Simulation summary

Q: What does WC give for the (010) surface plane of lautite (CuAsS) (d_slab = 5.6 Å) (remark: doubtful: it includes the strain energy of another functional's geometry)?
A: The surface energy σ is 0.5 J m⁻².

Q: What does PBE+D3 give for the (100) rutile germania surface (d_slab = 11.1 Å) (remark: doubtful: it includes the strain energy of another functional's geometry)?
A: The surface energy σ is 1.1 J m⁻².

Q: What does DFT-r2SCAN give for the (110) VNiSi surface (F-43m) (d_slab = 5.8 Å) (remark: doubtful: it includes the strain energy of another functional's geometry)?
A: The surface energy σ is 2.1 J m⁻².

Q: What does WC give for the (100) surface of CaCoNiAs2 (I-4m2) (8.0 Å film) (remark: doubtful: it includes the strain energy of another functional's geometry)?
A: The surface energy σ is 1.3 J m⁻².

Q: What does DFT-PBE give for the (001) rock-salt titanium nitride surface (d_slab = 6.3 Å) (remark: doubtful: it includes the strain energy of another functional's geometry)?
A: The surface energy σ is 1.1 J m⁻².

Task: estimate the PET-MAD-S 1.6 (machine-learned potential) result for the (100) TaNbCTe surface (Imm2) (d_slab = 8.0 Å).
Answer: surface energy σ 1.2 J m⁻²

Q: What does DFT-PBE give for the (100) CaGa3Si surface (I4mm) (d_slab = 6.8 Å)?
A: The surface energy σ is 0.5 J m⁻².

Q: What does DFT-r2SCAN give for the (010) Fe5Co surface (Cmmm) (d_slab = 8.0 Å) (remark: doubtful: it includes the strain energy of another functional's geometry)?
A: The surface energy σ is 2.6 J m⁻².

Task: estimate the DFT-r2SCAN result for the (10-10) RuNi surface (R-3m) (d_slab = 4.5 Å) (remark: doubtful: it includes the strain energy of another functional's geometry).
Answer: surface energy σ 2.7 J m⁻²

Task: estimate the DFT-PBE result for the (001) surface of B20 RuGe (P213) (9.8 Å film).
Answer: surface energy σ 1.6 J m⁻²

Q: What does DFT-r2SCAN give for the (001) MgAg2 surface (Immm) (d_slab = 17.7 Å) (remark: doubtful: it includes the strain energy of another functional's geometry)?
A: The surface energy σ is 1.1 J m⁻².

Task: estimate the DFT-PBEsol result for the (0001) corundum-type indium(III) oxide surface (d_slab = 14.5 Å).
Answer: surface energy σ 1.2 J m⁻²

Task: estimate the SevenNet-l3i5 (machine-learned potential) result for the (11-20) ordered CdS0.2Se0.8 surface (R3m) (d_slab = 6.5 Å).
Answer: surface energy σ 0.3 J m⁻²

Task: estimate the PET-OMat-S (machine-learned potential) result for the (100) surface of Ga2Al3Sb5 (Imm2) (4.4 Å film).
Answer: surface energy σ 0.4 J m⁻²

Task: estimate the EAM (force field) result for the (101) L10 NiFe surface (d_slab = 8.2 Å).
Answer: surface energy σ 1.5 J m⁻²

Q: What does SevenNet-0 (machine-learned potential) give for the (10-10) surface of wurtzite InSb (P63mc) (4.0 Å film)?
A: The surface energy σ is 0.3 J m⁻².

Task: estimate the PET-OMAD-S (machine-learned potential) result for the (001) silver diphosphide surface (P21/c) (d_slab = 7.1 Å).
Answer: surface energy σ 1.1 J m⁻²

Task: estimate the DFT-PBEsol result for the (11-20) HfWN2 surface (P-6m2) (d_slab = 7.4 Å) (remark: doubtful: it includes the strain energy of another functional's geometry).
Answer: surface energy σ 2.2 J m⁻²

Task: estimate the DFT-PBE result for the (100) antiferrodistortive STO surface (d_slab = 5.4 Å) (remark: doubtful: it includes the strain energy of another functional's geometry).
Answer: surface energy σ 0.9 J m⁻²

Task: estimate the DFT-PBEsol result for the (10-10) Ta2NbN3 surface (P-62m) (d_slab = 4.5 Å).
Answer: surface energy σ 3.6 J m⁻²

Task: estimate the DFT-PBE result for the (11-20) ilmenite cadmium metastannate surface (d_slab = 8.2 Å) (remark: doubtful: it includes the strain energy of another functional's geometry).
Answer: surface energy σ 1.0 J m⁻²

Q: What does DFT-PBE give for the (0001) surface of WPb2 (P6222) (5.1 Å film)?
A: The surface energy σ is 0.4 J m⁻².

Q: What does DFT-PBEsol give for the (111) copper surface (Fm-3m) (d_slab = 10.3 Å)?
A: The surface energy σ is 1.7 J m⁻².
When Cu (Fm-3m) is measured, the mean surface energy is 1.725 J/m² (crystal-vapor).

Task: estimate the DFT-PBE result for the (100) Mg4PdZn surface (C2/m) (d_slab = 10.1 Å).
Answer: surface energy σ 0.7 J m⁻²